Be$_2$CdHgSe$_4$ [I$\bar{4}$] was studied in MACE-MPA-0+D3(BJ) (machine-learned potential), where its E$_{form}$ equals -0.56 eV/atom. ScCu$_4$Sn [F$\bar{4}$3m] was studied in DFT (PBEsol), where its E$_{form}$ equals -0.24 eV/atom. Sr2AgAuCu2Si4 [C222] was studied in vdW-DF-cx, where its E$_{form}$ equals -0.41 eV/atom. ScInSb$_2$Te$_6$ [Imm2] was studied in DFT (r2SCAN), where its E$_{form}$ equals -0.35 eV/atom. Within DFT (PBEsol), TiRu$_3$Al$_2$ [Cmmm] is found to have an E$_{form}$ of -0.71 eV/atom. TlAsSe₂ [R3m] was studied in MACE-MPA-0 (machine-learned potential), where its E$_{form}$ equals -0.24 eV/atom. Within rVV10, Sc$_2$GeO$_4$ [R$\bar{3}$m] is found to have an E$_{form}$ of -2.19 eV/atom. alpha-Ga$_4$GeO$_8$ [C2/m] was studied in SevenNet-l3i5 (machine-learned potential), where its E$_{form}$ equals -1.80 eV/atom.